r2SCAN with HSE06 band edges gives a Vac_{Nd} center in matlockite-type NdOCl (remark: 4f levels left out) a transition level ε(2+/3+) measured from the VBM of 0.74 eV, a transition level ε(2+/3+) measured down from the CBM of 5.33 eV, a transition level ε(+/2+) measured from the VBM of 0.96 eV, a transition level ε(+/2+) measured down from the CBM of 5.10 eV, a transition level ε(3-/2-) measured from the VBM of 2.17 eV and a transition level ε(3-/2-) measured down from the CBM of 3.90 eV. r2SCAN+rVV10 predicts that ordered TlIn0.5Al0.5S2 in No. 31 has a formation enthalpy of -0.81 eV/atom. r2SCAN+rVV10 with HSE06 band edges gives I on Se's site in Ga2TeSe4 in I4/m (remark: further charges may be stable) a PL band width W(300 K) for hole capture by the 0 state of 0.45 eV. DFT (r2SCAN) predicts that a (101)-oriented MgZr3N4 surface in No. 139 (terminated by half a plane of MgN, with ZrN beneath) has a vertical relaxation of surface magnesium (negative towards the centre of the slab) of -0.09 Å and a vertical relaxation of surface nitrogen (negative towards the centre of the slab) of -0.11 Å.